Formula, Symmetry, System, Method, Result
ordered Ga₀.₅Al₀.₅P, R3m, on the lattice of GaAlAs2, DFT-r2SCAN, orientationally averaged effective hole mass (harmonic average) 0.243 m₀; Voigt–Reuss–Hill shear modulus 48.53 GPa; Hill Young's modulus E_H 111.2 GPa; elastic tensor component C11 123.2 GPa; elastic tensor component C12 20.62 GPa
manganese(II) chloride, C2/m, -3% biaxial strain in the (001) plane, rev-vdW-DF2, highest spin moment of any atom 4.377 Bohr magnetons; energy relative to the unstrained structure 10.64 meV/atom; average in-plane stress (tensile positive) -2.448 GPa